(0001) surface of β-Si3N4 with NH2 and NH coverages of 6.0 and 6.0 nm⁻², N atom (in Cl2H3HfN2; bonded to 2 H, N and Hf) of the adsorbed product of the step N-HfCl3* + N2H4 → N-HfCl2(NHNH2)* + HCl (earlier: HfCl4 binds at N-H and loses Cl as HCl), adsorbed at an areal density of 0.67/nm²
functional: r2SCAN ΔSCF on r2SCAN+rVV10 geometries
remark: its lab check passed, but had no case like this; the product may have lower forms
N 1s XPS peak position on a binding-energy scale zeroed at the adsorbate-free surface's vacuum level and calibrated with one measured line: 404.19 eV
XPS chemical shift of N 1s from the substrate component: 3.77 eV
N 1s core-level shift excluding final-state screening, relative to the same line of the substrate: 2.76 eV
final-state relaxation term in BE(N 1s) − BE(substrate N 1s): 1.01 eV